Computed values

* LaAgC (C2/m): r²SCAN+rVV10 magnetic moment per atom 0.00 μB per atom
* TiAl2 (I4_1/amd): r²SCAN magnetic moment per atom 0.00 μB per atom
* MgIBr (P-3m1): r²SCAN+rVV10 magnetic moment per atom 0.00 μB per atom
* Hf2Pd5Au (P4/mmm): r²SCAN magnetic moment per atom 0.00 μB per atom